Simulation summary

- AlSb (aluminum antimonide) in F-43m, no. 216, primary knock-on aluminum atom, PKA bonded to 4 Sb, 144-atom supercell, T = 0 K, recoil about 3° off [100] and 53° from the direction to a bonded neighbor, impact parameter 2.0 Å with the Sb atom 4.7 Å ahead: r2SCAN molecular dynamics (remark: not checked against measurements; from the kinematics of one head-on collision with a free atom) minimum H ion energy to give the threshold recoil (for any lasting damage) 98.7 eV, minimum He ion energy to give the threshold recoil (for any lasting damage) 30.4 eV, minimum B ion energy to give the threshold recoil (for any lasting damage) 16.8 eV, minimum F ion energy to give the threshold recoil (for any lasting damage) 14.1 eV, minimum Ar ion energy to give the threshold recoil (for any lasting damage) 14.2 eV, minimum As ion energy to give the threshold recoil (for any lasting damage) 17.6 eV